Ga₂BiLaO₆ (space group No. 123) / rSCAN / calculated bandgap energy: 2.91 eV
low cristobalite (SiO₂), at a pressure of 2.5 GPa / HSEsol / calculated bandgap energy: 7.48 eV; vs lab value: SiO2 (phase not stated) at ambient pressure: band gap 9.0 eV (indirect)
ZnCd₃S₄ (space group No. 215) / r²SCAN / calculated bandgap energy: 1.66 eV
AlGa₂PAs₂ (space group No. 119) / DFT-LDA / calculated bandgap energy: 1.29 eV
SnCdPbTe₄ (space group No. 160) / rev-vdW-DF2 / calculated bandgap energy: 0.00 eV
AlAuTe₂ (space group No. 140), lattice fixed to that of AuGaTe₂ / GGA-PBE / calculated bandgap energy: 0.00 eV
BiAs3Se2Te4, sheet, on the lattice of BiSb3Se2Te4 / GGA-PBE / calculated bandgap energy: 0.32 eV
LiHgPO4 (space group Pnma) / GGA-PBE / calculated bandgap energy: 1.63 eV